First-principles data

Q: What does CCSD(T)//ωB97X-D3(BJ) give for the gas-phase dissociative ionization e⁻ + MoCl4 → MoCl3 + Cl⁺ + 2 e⁻ (remark: not checked against measurements)?
A: The 0 K thermochemical threshold energy is 16.24 eV.

Task: estimate the transition-state theory on optB88-vdW//r2SCAN+rVV10 result for tetrakis(dimethylamido)hafnium adsorbed on a full inhibitor layer of HCOOH (bound by HCOOH + NH2* → CHO2* + NH3; 4.3 per nm²), less one molecule per cell, on amorphous Si3N4 with 4.3 NH2 and 4.3 NH per nm² (1.16 nm² cell) (remark: not checked against measurements; one patch of a glass that a learned potential made; the slab has a lower form; with estimated vibrations).
Answer: Arrhenius activation energy Ea,des for desorption of the intact molecule, T = 250 °C 1.22 eV, base-10 logarithm of the rate constant for desorption of the intact molecule in s⁻¹ at 150 °C 8.2, base-10 logarithm of the rate constant for desorption of the intact molecule in s⁻¹ at 250 °C 11.0 and base-10 logarithm of the rate constant for desorption of the intact molecule in s⁻¹ at 350 °C 12.9

Q: What does RPBE ΔSCF on r2SCAN+rVV10 geometries give for a C atom (bonded to 2 H, C and Al; one of 2 alike) of intact adsorbed AlEt3 on clean NiAl(110) (coverage 1.08 per nm²) (remark: not checked against measurements)?
A: The core-level C 1s binding-energy shift (relative to C bonded to 2 H, C and Al in gaseous AlEt3, after adding the adsorbate-free surface's work function) is -1.74 eV.

Task: estimate the r2SCAN meta-GGA result for Co hopping between interstitial positions in Nb₄N₃ (space group I4/mmm, #139).
Answer: QTAIM (Bader) net atomic charge of Co at the saddle point -0.07 e, local magnetic moment on Co in the transition state 0.0 Bohr magnetons, relaxation volume at the saddle point 18.2 Å³, shortest Co-N interatomic distance at the saddle point 1.82 Å and shortest Co-Nb interatomic distance at the saddle point 2.06 Å

Task: estimate the PBE0-D3(BJ)/SMD//B3LYP-D4 result for the aqueous cleavage of the Si-C bond of Si(OH)3-CH2SiH3 (a cluster model of SiC or SiCO) by acid hydrolysis with H3O⁺ (2 further explicit waters, etchant at 1 mol/L, dissociative path) (remark: this method missed its lab check; probably too high, as the hydronium must stay beside the bond).
Answer: ΔGRC relative to isolated reactants (T = 25 °C) 21.4 kJ/mol, free energy ΔG at 25 °C of the first activated complex, for transfer of H, taking the separated reactants as zero 141.2 kJ/mol, Gibbs free energy of the first intermediate (bond intact) relative to the separated reactants at 25 °C 119.2 kJ/mol, ΔG(INT2) vs. separated reactants (bond broken, site left vacant, 25 °C) 96.4 kJ/mol, ΔG(isolated reactants → TS3) at 25 °C with the Si-O bond forming in TS3 115.6 kJ/mol and Gibbs energy ΔG of the post-reactive complex relative to the reactants at infinite separation (25 °C) -48.8 kJ/mol

Task: estimate the ωB97X-D3(BJ) result for gaseous SbH2Me⁺ (doublet, cation of: dihydrido(methyl)antimony).
Answer: zero-point vibrational energy (ZPVE) 1.367 eV, lowest harmonic vibrational wavenumber 116 1/cm and highest ν_harm 3216 1/cm

Task: estimate the r2SCAN meta-GGA result for the F–vacancy complex (F(O)–V(O)) in cubic Sc₂O₃ (in its lowest form at each charge) (remark: its two charges lie on unlike sites or axes; not checked against measurements).
Answer: (+1/0) defect level above the top of the valence band 4.19 eV, pressure coefficient of the (+1/0) charge transition level with respect to the valence band edge 9 meV/GPa and pressure coefficient of the energy separation from the (+1/0) level up to the CBM 0 meV/GPa

Q: What does HISS give for an In-site vacancy in bixbyite In₂O₃ (on the In site with 6 O neighbours at a mean 2.18 Å, net spin 1 μB at charge -2 and 0 μB at charge -3, in a metastable form at charge -2) (remark: one charge is never the lowest (negative U); such values missed their lab check)?
A: The lattice relaxation energy in charge state -2, starting from the relaxed structure of charge state -3 is 1.25 eV, the S (q = -2, from the q = -3 geometry) is 38, the effective phonon energy ħΩ in charge state -2, along the -2/-3 configuration coordinate is 29 meV, the lattice relaxation energy in charge state -3, starting from the relaxed structure of charge state -2 is 1.34 eV, the S (q = -3, from the q = -2 geometry) is 37 and the effective phonon energy ħΩ in charge state -3, along the -2/-3 configuration coordinate is 33 meV.

Q: What does DFT (PBEsol) give for W (space group Im-3m) (under a constant hydrostatic pressure of 8 GPa, in tension along [111], other stresses relaxed, stress and strain counted from the hydrostatic state)?
A: The tensile stress (true) at 15% extension is 36.6 GPa, the tensile stress (true) at 17.5% extension is 40.4 GPa, the tensile stress (true) at 20% extension is 43.3 GPa, the tensile stress (true) at 22.5% extension is 45.2 GPa, the tensile stress (true) at 25% extension is 45.5 GPa and the tensile stress (true) at 27.5% extension is 44.2 GPa.

Task: estimate the ωB97M-V//ωB97X-D3(BJ) result for the gas-phase dissociation Si(OH)(OMe)3⁺ → Si(OH)(OMe)2 + OCH3⁺ (rearranged) (remark: not checked against measurements).
Answer: dissociation energy D_0 2.83 eV

Q: What does r2SCAN meta-GGA give for an In atom (bonded to 6 O at 2.08 to 2.33 Å) in a-InGaZnO₄ (cooling rate 270 K/ps) (defect-free, quenched sample 6) (remark: such values missed their lab check, which had only other elements; a learned potential made the glass)?
A: The ¹¹⁵In C_Q is 147 MHz and the EFG asymmetry parameter η is 0.86.

Q: What does harmonic transition-state theory on RPBE//rev-vdW-DF2 give for MoCl* dissociation to Mo* and Cl* on Mo(321) at a preadsorbed Si coverage of 16.2 nm⁻² (1.11 nm² cell) (remark: the surface itself rearranges; the layer rearranges into a higher form than its reference, and a lower one may exist)?
A: The lg(k_rev/s⁻¹) at 300 °C, site-normalised, unit coverages is 9.2.